DFT results

compound; symmetry; case; functional; empty surface states below conduction bottom [eV]; tensile surface stress averaged over directions [N/m]
PdScF6; P-1; (10-1) slab, outermost layer F, subsurface 2 F; r²SCAN; 0.60; 0.7